First-principles data

formula	symmetry	experimental value	theory	remark	result
monoclinic CF4	C2/c, No. 15	-	hybrid DFT (HSE06)	-	theoretical least direct gap 12.22 eV; theoretical band gap with spin-orbit coupling 12.15 eV
Na3U2TiS6	C2/m	-	hybrid DFT (HSE06)	-	theoretical least direct gap 0.64 eV
trigonal Rb3YTa2O8	P-3m1, No. 164	-	DFT (r2SCAN)	-	theoretical least direct gap 5.07 eV; theoretical band gap with spin-orbit coupling 4.99 eV
trigonal Cs3TlCo2F8	P-3m1, No. 164	-	r2SCAN+U	-	theoretical least direct gap 4.16 eV; theoretical band gap with spin-orbit coupling 4.05 eV
orthorhombic KGdCdTe3	Cmcm, No. 63	-	hybrid DFT (HSE06)	-	theoretical least direct gap 2.26 eV; theoretical band gap with spin-orbit coupling 1.82 eV
Li4TaN3	Ibca	-	hybrid DFT (HSE06)	-	theoretical least direct gap 4.00 eV; theoretical band gap with spin-orbit coupling 3.82 eV; theoretical least direct gap with spin-orbit coupling 3.98 eV
BaZnP2O7	P-1	-	hybrid DFT (HSE06)	-	theoretical least direct gap 6.51 eV; theoretical band gap with spin-orbit coupling 6.51 eV
Sr3CoSb2O9	C2/m	-	hybrid DFT (HSE06)	-	theoretical least direct gap 2.32 eV; theoretical band gap with spin-orbit coupling 2.32 eV
monoclinic MnPdAsO6	C2/c, No. 15	-	hybrid DFT (HSE06)	-	theoretical least direct gap 1.56 eV
tetragonal CsK2CdBr5	I4/mcm, No. 140	-	r2SCAN+rVV10	-	theoretical least direct gap 3.48 eV
triclinic Tm2Te4SO14	P-1, No. 2	-	hybrid DFT (HSE06)	4f levels left out	theoretical least direct gap 4.93 eV; theoretical band gap with spin-orbit coupling 4.83 eV; theoretical least direct gap with spin-orbit coupling 4.89 eV
tetragonal Rb2PdCl2F4	I4/mmm, No. 139	-	DFT (r2SCAN)	-	theoretical least direct gap 1.72 eV
monoclinic K3Tl2AgCl6	C2/m, No. 12	-	hybrid DFT (HSE06)	-	theoretical least direct gap 4.69 eV; theoretical band gap with spin-orbit coupling 4.49 eV; theoretical least direct gap with spin-orbit coupling 4.51 eV
MnFeCl5	C2/c	-	hybrid DFT (HSE06)	-	theoretical least direct gap 1.91 eV
KNiPS4	P42/mnm	-	hybrid DFT (HSE06)	-	theoretical least direct gap 2.97 eV; theoretical band gap with spin-orbit coupling 2.92 eV
monoclinic Li2CaHfSe4	P2/m, No. 10	-	hybrid DFT (HSE06)	-	theoretical least direct gap 1.56 eV; theoretical band gap with spin-orbit coupling 1.43 eV; theoretical least direct gap with spin-orbit coupling 1.43 eV
triclinic C8H8BrNO	P-1, No. 2	-	r2SCAN+rVV10	-	theoretical least direct gap 3.32 eV
cubic YVF6	Fm-3m, No. 225	-	hybrid DFT (HSE06)	-	theoretical least direct gap 3.72 eV
monoclinic LiBaAlF6	P21/c, No. 14	-	hybrid DFT (HSE06)	-	theoretical least direct gap 9.89 eV; theoretical band gap with spin-orbit coupling 9.86 eV
monoclinic Ag2SeO3	P21/c, No. 14	-	DFT (r2SCAN)	-	theoretical least direct gap 2.28 eV
orthorhombic KBaPSe4	Pnma, No. 62	-	hybrid DFT (HSE06)	-	theoretical least direct gap 2.05 eV; theoretical band gap with spin-orbit coupling 2.05 eV
monoclinic AgPuF5	C2/c, No. 15	-	hybrid DFT (HSE06)	-	theoretical least direct gap 2.91 eV
monoclinic NaCaBiO3	C2/c, No. 15	-	hybrid DFT (HSE06)	-	theoretical least direct gap 3.08 eV; theoretical band gap with spin-orbit coupling 2.33 eV; theoretical least direct gap with spin-orbit coupling 2.33 eV
orthorhombic KCuO2	Cmcm, No. 63	-	hybrid DFT (HSE06)	-	theoretical least direct gap 3.36 eV; theoretical band gap with spin-orbit coupling 2.97 eV
monoclinic Cs6HF5	C2/m, No. 12	-	hybrid DFT (HSE06)	-	theoretical least direct gap 4.71 eV; theoretical band gap with spin-orbit coupling 4.65 eV
KS6Br	P-1	-	hybrid DFT (HSE06)	-	theoretical least direct gap 3.45 eV; theoretical band gap with spin-orbit coupling 3.20 eV
rhombohedral P2TeSe6	R3, No. 146	-	hybrid DFT (HSE06)	-	theoretical least direct gap 2.01 eV; theoretical band gap with spin-orbit coupling 1.58 eV; theoretical least direct gap with spin-orbit coupling 1.75 eV
triclinic C3H4LiN7O	P-1, No. 2	-	GW (G0W0@r2SCAN)	-	theoretical least direct gap 7.47 eV; quasiparticle weight at valence top 0.81; quasiparticle weight at conduction bottom 0.82
rhombohedral CaNi2(PO4)2	R-3, No. 148	-	hybrid DFT (HSE06)	-	theoretical least direct gap 5.62 eV
Ba4Cu3TiO9	Pm-3n	-	DFT (r2SCAN)	-	theoretical least direct gap 0.77 eV
h-BN-type ZnO	P63/mmc	ZnO (P63mc): band gap 3.2 eV (bulk)	DFT (r2SCAN)	-	theoretical least direct gap 1.52 eV
orthorhombic K2Al2O(OH)6	Aea2, No. 41	-	hybrid DFT (HSE06)	-	theoretical least direct gap 6.40 eV; theoretical band gap with spin-orbit coupling 6.40 eV